DFT results

ωB97M-V/SMD//B3LYP-D4 with no outer waters predicts that the aqueous conversion of [La(C3H3O4)(H2O)8]²⁺ (tricapped trigonal prismatic, singlet, ligand bound by 1 carboxyl O, protonated at carboxyl O) to [La(C3H3O4)(H2O)7]²⁺ (capped square antiprismatic, singlet, ligand bound by 2 carboxyl O, protonated at carboxyl O) (balanced by liquid water; ligand, in any protonation state: malonate) (remark: not checked against measurements) has a Gibbs energy change under standard-state conditions at 25 °C of -8.7 kJ mol⁻¹.

PBEsol on r2SCAN+rVV10 geometries predicts that a shorted capacitor of tetragonal (P4mm) KNbO3 (001) between Fe(001) electrodes (17 cation planes thick, ending in KO, bcc Fe strained to fit the film, abrupt single-domain model) (remark: the same calculation in HSE06 missed its lab check; sensitive to the k-mesh; carriers spilled into the film in r2SCAN+rVV10, so barriers and fields reflect a pinned band edge, not the interface) has an electron Schottky barrier height with polarization pointing away from the interface of 0.23 eV, an n-type Schottky barrier with polarisation pointing towards the interface of -0.46 eV, a φBp at the interface where P points from the electrode into the film of 1.31 eV and a p-type Schottky barrier with polarisation pointing towards the interface of 2.00 eV.

DFT (PBEsol) gives Mo occupying Cu sites at the (211) twin boundary of θ-CuAl₂ (solute coverage of one atom per 0.74 nm²) (remark: not checked against measurements; may depend strongly on the coverage) a Rice-Wang ΔW_sep per solute, no solute migration to a better surface site after cleavage (< 0 embrittling) of 0.20 eV.

r2SCAN+rVV10 gives a free-standing θ-Al₂O₃(100) slab (C2/m) with 6 cation layers (1 units of 2 N in place of 3 O on every face per 33 Å² cell, 2×1, Miller indices referred to a 11.8 × 2.9 × 5.6 Å cell) (remark: not checked against measurements) a specific surface energy (mean of both faces, relative to the crystal and free NH3 and H2O at 0 K) of 4.76 J m-2, a formation energy relative to the bulk α (corundum, R3̄c) phase and gas-phase NH₃ and H₂O at 0 K of 884.1 meV per cation, a parent-crystal energy versus bulk α (corundum, R3̄c) phase of 76.9 meV per cation, an E_sub per 2 N replacing 3 O (bare film reference, NH₃ source, H₂O by-product, negative if favorable) of 7.657 eV, a size of the vacuum-level shift from one face to the other of 0.00 eV and an IE shift vs. bare film (from bulk Ev, avg. of both faces) of 1.71 eV.

r2SCAN meta-GGA gives Hf at the Σ17 (530)[001] STGB in bcc Mo (solute coverage of one atom per 0.87 nm²) (remark: not checked against measurements) a FS segregation energy with the solute in its most stable site on either fracture surface, substitutional site in bulk Mo as zero (negative = bound) of -0.81 eV.

rev-vdW-DF2 predicts that Al(C₂H₅)Cl(a) → Al(C₂H₅)(a) + Cl(a) on the Al-terminated (101̄1) face of Ni₂Al₃ (remark: this method puts whole depositions too far uphill) has a ΔE_rxn (species adsorbed separately) of -0.45 eV.

LAK ΔSCF on r2SCAN geometries gives an O atom (neighbours Zn at 1.97 Å (which has 4 O), Zn at 1.98 Å (4 O), In at 2.06 Å (4 O), In at 2.35 Å (6 O)) in a-InZnO (In:Zn = 2:1) (pristine structure from quench run 5) (remark: not checked against measurements; a learned potential made the glass) an O 1s core-level shift (CLS) from the mean O binding energy in the pristine film of 0.26 eV.

RPBE//rev-vdW-DF2 gives Si₂H₆ adsorbed on the Si-terminated Mo₃Si(110) surface precovered with 8.9 Si atoms/nm² (1.35 nm² of surface per periodic cell) (remark: the same calculation in rev-vdW-DF2 missed its lab check on clean surfaces; an adsorbate has partly split; it binds differently on the clean surface) a ΔE_ads relative to the clean surface (positive = weaker adsorption) of 1.04 eV.

r2SCAN+rVV10 gives the etch step HBr(g) → Br (held as an anion, near the surface but with no covalent bond to it) + H (on 1 O) (HBr splitting its H-Br bond, starting over In and O) on hydroxylated bixbyite In2O3(111), with 3.4 bridging OH per nm² (1.78 nm² cell) (remark: not checked against measurements; no saddle was found) a reaction barrier relative to the initial structure of the pathway of 0.00 eV.

r2SCAN ΔSCF on r2SCAN+rVV10 geometries predicts that an O atom (bonded to O and 3 Hf of the surface) of adsorbed atomic O on fluorinated m-HfO₂(1̄11) at a coverage of 18.3 F atoms nm⁻² (adsorbate coverage of 0.76 per nm²) (remark: its lab check passed, but had no case like this; the surface is metastable, as it has a lower form; a bond of the surface opens) has an O 1s core-level shift excluding final-state screening, relative to the same line of the substrate of 2.58 eV.

r2SCAN meta-GGA gives an O atom (bonded to 1 In and 2 Zn; 2.86 Å from the defect) at interstitial H (charge +1; as a hydroxyl; nearest metals Zn at 2.4 Å, In at 2.7 Å, In at 2.7 Å, Zn at 2.9 Å and Zn at 3.0 Å) in In-Ga-Zn oxide (amorphous, 2:1:3 metal atomic ratio) (remark: such values missed their lab check; a learned potential made the glass) a ¹⁷O QCC (C_Q) of 5.05 MHz and an EFG asymmetry parameter η of 0.45.

r2SCAN ΔSCF on r2SCAN+rVV10 geometries gives a C atom (in a molecule with no bond to the surface; bonded to 3 H and O) of intact adsorbed MeOH on TiN(111), with a full layer of O in the places of the next N, and H on one O in three (coverage 1.08 per nm²) (remark: not checked against measurements; an idealized termination) an initial-state part of the C 1s shift (relative to C bonded to 3 H and O in gaseous MeOH, after adding the adsorbate-free surface's work function) of -0.06 eV.

DD-PBE0 on HSE06 geometries gives the Mn_Hf defect in ordered Hf₀.₅Zr₀.₅O₂ (#7) (polar orthorhombic phase, Hf and Zr in alternate (001) planes, charge 0, spin 3/2, about C1 symmetry, nucleus: O with 1 Mn at 1.92 Å, 1 Hf at 2.23 Å and 1 Zr at 2.24 Å, 1.92 Å from the atom with the most spin) a ¹⁷O isotropic hyperfine coupling constant of 0.49 MHz, an anisotropic ¹⁷O hyperfine coupling constant b (A∥ = a + 2b) of 4.95 MHz, an e²qQ/h for ¹⁷O of -5.33 MHz and an atomic spin population (Voronoi partitioning) of 0.009 electrons.

HSE06 ΔSCF on r2SCAN+rVV10 geometries predicts that a surface O atom (bonded to H and 3 Y; 0.2 Å above the adsorbate-free surface's top heavy atom) beside reacted HBr (split into Br (on Y) and H (on O)) on adsorbate-free Y₂O₃(111) in the bixbyite structure (adsorbate coverage of 0.52 per nm²) (remark: its lab check passed, but had no case like this; other products may be lower) has an O 1s binding energy (referenced to the vacuum level of the adsorbate-free surface, calibrated to one measured line) of 536.39 eV and a binding energy offset of the oxygen 1s photoemission peak from the substrate's own peak of 2.64 eV.

r2SCAN+rVV10 predicts that a single Mo adatom on two layers of pseudomorphic W on Ru(0001) (remark: probably depends on the cell's size; the added element's arrangement is assumed) has a d_min(adatom–W) at the lowest-energy adsorption site of 2.42 angstrom, a zad − z_top(clean) at the lowest-energy site of 1.85 angstrom, a Bader charge at the preferred adsorption site of 0.01 e and an absolute value of the Hirshfeld-projected spin moment on the adatom, most stable site of 0.00 μB.

ωB97X-D3(BJ) gives the transition state of the gas-phase protolysis Ti(NH2)2Br2 + NH3 → Ti(NH2)3Br + HBr (singlet path) a length of the forming H–Br bond of 1.54 angstrom and a Mayer bond order of the incipient H···Br bond of 0.78.